Computed values

According to DD-RSH-CAM, a strontium atom occupying a titanium lattice site in tetragonal BaTiO$_{3}$ (P4mm, no. 99) (remark: the perfect host is probably unstable at 0 K) has a Sr–O nearest-neighbour bond length for charge 0 of 2.28 Å, a strontium displacement from the lattice site in the 0 charge state of 0.21 Å, a Sr–O nearest-neighbour bond length for charge -2 of 2.27 Å and a strontium displacement from the lattice site in the -2 charge state of 0.08 Å.
At the DD-RSH-CAM level, a strontium atom occupying an aluminum lattice site in MgAl$_{2}$O$_{4}$ spinel (Fd$\bar{3}$m, no. 227) shows a Sr–O nearest-neighbour bond length for charge +1 of 2.25 Å, a strontium displacement from the lattice site in the +1 charge state of 0.08 Å, a Sr–O nearest-neighbour bond length for charge 0 of 2.25 Å, a strontium displacement from the lattice site in the 0 charge state of 0.07 Å, a Sr–O nearest-neighbour bond length for charge -1 of 2.29 Å and a strontium displacement from the lattice site in the -1 charge state of 0.01 Å.
At the r2SCAN level, a strontium atom occupying a germanium lattice site in hexagonal GeO$_{2}$ (remark: this charge state isn't settled) shows a Sr–O nearest-neighbour bond length for charge -2 of 2.35 Å and a strontium displacement from the lattice site in the -2 charge state of 0.32 Å.